Calculated properties

At the r²SCAN+rVV10 level, a Cl atom (in Cl4Ta; bonded to Ta) of the adsorbed product of the step O-H* + TaCl5 → O-TaCl4* + HCl on α-cristobalite SiO2(101) with 4.9 single silanols per nm² (coverage 0.61 per nm²) (remark: the product may have lower forms) shows a Cl–Ta bond length of 2.26 Å and a Δz above the uppermost heavy atom of the adsorbate-free surface of 2.7 Å.
According to r²SCAN+rVV10, a Cl atom (bonded to Ta, and to 2 Ru of the surface; one of 2 alike) of intact adsorbed TaCl5 on bare Ru(0001) (coverage 0.99 per nm²) has a Cl–Ta bond length of 2.60 Å, a closest Cl–Ru contact distance to the surface of 2.51 Å, a maximum Cl–Ru bond distance to the substrate of 2.58 Å and a Δz above the uppermost heavy atom of the adsorbate-free surface of 2.2 Å.
According to r²SCAN+rVV10, a Cl atom (bonded to Ta, and to Si of the surface) of intact adsorbed TaCl5 on bare NiSi(010), in the setting Pnma, whose b is the shortest axis (coverage 0.89 per nm²) (remark: the thin slab distorts; the surface is metastable, as it has a lower form; at best metastable, as a reacted form is lower) has a Cl–Ta bond length of 2.62 Å, a Cl–Si bond length to the surface of 2.18 Å and a Δz above the uppermost heavy atom of the adsorbate-free surface of 1.9 Å.